Simulation summary

Compound  Space group  Theory  Volume [Å³ per atom]
Cu3PTe4  P-43m  DFT-PBEsol  25